Calculated properties

Crystal	Space group	Case	Functional	Calculated band gap [eV]
PtBrCl	Cc	under biaxial strain of +0.5% in the (010) plane	LDA	0.32